Calculated properties

Calculations on PdGaAl [F-43m] with HISS yield a mean density of states in a window of roughly ±0.2 eV centred on E_F of 0.300 states/eV per atom and an average Fermi velocity of 13.72 10⁵ m/s.

Calculations on PtAgCu2 [Fm-3m] with TM yield a mean density of states in a window of roughly ±0.2 eV centred on E_F of 0.293 states/eV per atom and an average Fermi velocity of 8.159 10⁵ m/s.

With OFR2, we obtain for IrPt2Cu [Pmmm] an enthalpy of formation of 0.01 eV/atom.

With HISS, we obtain for Hf2PdIn [P4/mmm] (at the lattice parameters of Hf2CuIn) a mean density of states in a window of roughly ±0.2 eV centred on E_F of 0.763 states/eV per atom and an average Fermi velocity of 3.972 10⁵ m/s.